First-principles data

According to DFT-r2SCAN, Cs2W3O8F4 (C2) has a magnetic moment per atom of 0.00 Bohr magnetons per atom.
According to DFT-r2SCAN, PdAu4 (I4/m) has a magnetic moment per atom of 0.00 Bohr magnetons per atom.
According to DFT-r2SCAN, YAl₃C₃ (R-3m) has a magnetic moment per atom of 0.00 Bohr magnetons per atom.
At the DFT-r2SCAN level, HfZn2Al (P4/mmm) shows a magnetic moment per atom of 0.00 Bohr magnetons per atom.
According to DFT-HSE06, Ba₃Y₄O₉ (R3) has a magnetic moment per atom of 0.00 Bohr magnetons per atom.
At the DFT-HSE06 level, Cs₂KGdH₆ (Fm-3m) (remark: the magnetic order is undecided) shows a magnetic moment per atom of 0.70 Bohr magnetons per atom.
At the DFT-r2SCAN level, Ni₃PtN (Pm-3m) (remark: the magnetic order is undecided) shows a magnetic moment per atom of 0.31 Bohr magnetons per atom.
According to DFT-r2SCAN, Ac₄Sc₃O₁₀ (P2₁/c) (remark: the magnetic order is undecided) has a magnetic moment per atom of 0.06 Bohr magnetons per atom.
At the r2SCAN+rVV10 level, HgMo₃Te₆ (R3m) shows a magnetic moment per atom of 0.00 Bohr magnetons per atom.
At the DFT-PBEsol level, Sr₅Sc₂Nb₃Te₅ (I4/mmm) shows a magnetic moment per atom of 0.00 Bohr magnetons per atom.
According to r2SCAN+rVV10, Cu₂HgSnTe₄ (Pmn2₁) has a magnetic moment per atom of 0.00 Bohr magnetons per atom.
According to r2SCANh, NaLi₅Cu₄Be₅Sn₄SiS₂₀ (I-4) has a magnetic moment per atom of 0.00 Bohr magnetons per atom.
At the r2SCAN+rVV10 level, Ag (R-3m) shows a magnetic moment per atom of 0.00 Bohr magnetons per atom.
According to DFT-r2SCAN, LiTi₃O₂ (P6₃/mmc) (remark: the magnetic order is undecided) has a magnetic moment per atom of 0.06 Bohr magnetons per atom.
According to r2SCANh, Ag₂₄BiO₄(PO₄)₇ (I23) has a magnetic moment per atom of 0.00 Bohr magnetons per atom.
According to r2SCANh, BeZrN2 (P3m1) has a magnetic moment per atom of 0.00 Bohr magnetons per atom.
At the DFT-r2SCAN level, Ti₂RuBi (P4/nmm) shows a magnetic moment per atom of 0.00 Bohr magnetons per atom.
At the B3LYP level, Bi5GaSi6O21 (C2) shows a magnetic moment per atom of 0.00 Bohr magnetons per atom.
According to DFT-r2SCAN, BaLa₃Cu₂N₄ (Amm2) has a magnetic moment per atom of 0.00 Bohr magnetons per atom.
At the DFT-r2SCAN level, Zr₁₉C₁₆As₄ (R-3m) shows a magnetic moment per atom of 0.00 Bohr magnetons per atom.
At the DFT-r2SCAN level, CsMgBeAl7V2O18 (R3m) shows a magnetic moment per atom of 0.00 Bohr magnetons per atom.
At the DFT-r2SCAN level, Ac₂CdAs₄ (P2₁) shows a magnetic moment per atom of 0.00 Bohr magnetons per atom.
At the DFT-r2SCAN level, n = 3 Ruddlesden-Popper Ca₄Ti₃O₁₀ shows a magnetic moment per atom of 0.00 Bohr magnetons per atom.
At the r2SCAN+rVV10 level, MgHg₂Cd₈RhS₁₂ (P1) shows a magnetic moment per atom of 0.00 Bohr magnetons per atom.